[DFT (r2SCAN)] MgCdZnTeSe2 (Pm): E_form = -0.89 eV per atom
[PET-OMAD-S (machine-learned potential)] ZrCu2Ga (Fm-3m): E_form = -0.34 eV per atom
[r2SCAN+D3(BJ)] AlIn3Se8 (Cm): E_form = -0.56 eV per atom
[r2SCAN+D3(BJ)-ATM] Sc2In2Al3N7 (R3m): E_form = -1.15 eV per atom
[DFT (r2SCAN)] FrNaHgS2 (I-4m2): E_form = -0.95 eV per atom
[DFT (r2SCAN)] ZnSiBi2 (I-42d): E_form = 0.20 eV per atom
[BEEF-vdW] GaAl3N3P (Amm2): E_form = -0.77 eV per atom
[BEEF-vdW] NbRh4Al5 (P4/mmm): E_form = -0.93 eV per atom